Mg3Ir3Cu2B [P-62m] by DFT-r2SCAN -> mean Bader basin volume (Mg) 5.0 Å³, mean Bader basin volume (Ir) 21.7 Å³, mean Bader basin volume (Cu) 16.2 Å³, mean Bader basin volume (B) 6.7 Å³
Sr2CuAu [P2_1/m, no. 11] by DFT-r2SCAN -> absorption of a small sphere in water (400 to 700 nm) 34 μm²/μm³, absorption of a small sphere in water (700 to 1350 nm) 8.7 μm²/μm³
C10H8N2S2 [C222_1, no. 20] by r2SCAN+rVV10 shifted to the HSE06 gap -> refractive index at 589 nm (along a) 2.05, refractive index at 589 nm (along b) 1.89, refractive index at 589 nm (along c) 1.92
TlBeMnS3 [Cmcm, no. 63] by DFT-r2SCAN -> band centre from the valence band top (filled shells, S 3p) -2.92 eV